| Crystal | Space group | Case | Method | Remark | Result |
|---|---|---|---|---|---|
| chalcopyrite GaCuTe₂ | - | Ti_Cu defect, 1/8 substitution | r2SCAN meta-GGA | doubtful: the moment doesn't fit the electron count, so bands are partly filled on this k-mesh | total magnetization of the cell 2.185 μB; largest single-site spin moment (m_max) 1.557 μB |
| Mg2AgGaTe4 | I-42m | Al substituting for Ga, 1 in 4 | DFT-LDA | - | calculated width of the largest electronic gap close to E_F 1.244 eV; calculated E_LUMO − E_HOMO 1.244 eV |
| ZrTl₄Te₄ | C2/m | (1 1 0)-oriented surface, thickness t = 12.1 Å | r2SCAN meta-GGA | - | calculated energy band gap 1.0 eV |
| Fe₄RuZr₅ | P4/mmm | (1 1 0)-oriented surface, thickness t = 6.7 Å | DFT (PBEsol) | - | E_surf 2.3 J/m² |
| Cu3TaS3Te | R3m | Co substituting for Cu, 1 in 12 | r2SCAN meta-GGA | - | total magnetization of the cell 2 μB; largest single-site spin moment (m_max) 1.840 μB |
| Hf₂Si | I4/mcm | Li_Hf defect, 1/16 substitution | r²SCAN+rVV10 | doubtful: it includes the strain energy of another functional's geometry | ΔE_sub 2.7 eV |
| CaZr4Zn5 | P4/mmm | - | DFT-LDA | doubtful: it includes the strain energy of another functional's geometry | E_form -0.3 eV per atom |
| Ti₂ZrScP₂ | I4mm | V_Ti⁰ defect, 30 atoms/cell | mBEEF | - | average DOS within approximately ±0.4 eV of the Fermi level 0.713 states/eV per atom |
| chalcopyrite CuAlS2 | I-42d | As substituting for Cu, 1 in 10 | vdW-DF-cx | doubtful: it includes the strain energy of another functional's geometry | ΔE_sub 2.8 eV |
| VZr₂Se₆ | - | atomically thin sheet | DFT-LDA | - | work function Φ 5.8 eV |
| Ni₅Pd₇Co₂ | P3m1 | Au_Ni defect (site 5 of 5), with 20% gold | DFT (PBEsol) | - | average DOS within approximately ±0.4 eV of the Fermi level 1.381 states/eV per atom; DOS spin polarization near E_F -58.55 %; total magnetization of the cell 8.65 μB; largest single-site spin moment (m_max) 2.031 μB |
| K₂RbCsOI₂ | I4mm | Cs_Rb⁰ defect, 35 atoms/cell | r2SCAN meta-GGA | - | average displacement of first-nearest-neighbor atoms away from the defect site 0.001 angstrom; max. displacement of host atoms 0.115 angstrom |
| Sn₃ZrS₇Se | P3m1 | Liᵢ⁰ defect, pure-element reservoirs, 36-atom supercell | optB88-vdW | doubtful: it includes the strain energy of another functional's geometry | formation energy E_f -1.6 eV |
| ordered InSn₀.₅Ge₀.₅Te₂ | P2/m | Sb_Ge defect, 1/4 substitution | r2SCAN meta-GGA | - | ΔE_sub -0.1 eV |
| Al5Se8 | F-43m | - | HSE06 hybrid DFT | - | average DOS within approximately ±0.4 eV of the Fermi level 0.396 states/eV per atom |
| VCrRbCl₆ | P312 | - | HSE12s | doubtful | electron effective mass 6.32 m₀ |